Q: What does TASK give for O interstitial (O_i) near the interface, o-Hf$_{0.5}$Zr$_{0.5}$O$_{2}$(100) on a-SiO$_{2}$ (interface 2, 0.8 Å into a-SiO$_{2}$, charge +2: bonded to 1 O + 1 Si, charge -2: bonded to 1 Hf + 2 Si) (remark: one site in one model; a metastable level in HSE06; not converged with the cell's size; the same calculation in HSE06 missed its lab check)?
A: The CTL (-1/-2) relative to the o-Hf$_{0.5}$Zr$_{0.5}$O$_{2}$ VBM is 1.72 eV.

Q: What does DFT-HSE06 give for an O vacancy near the o-Hf$_{0.5}$Zr$_{0.5}$O$_{2}$(100)/a-Al$_{2}$O$_{3}$ interface (0.7 Å into the a-Al$_{2}$O$_{3}$ from interface 1) (remark: one site in one model; the glass itself may hold the carrier; this method missed its lab check)?
A: The CTL (+1/0) relative to the o-Hf$_{0.5}$Zr$_{0.5}$O$_{2}$ VBM is 4.76 eV.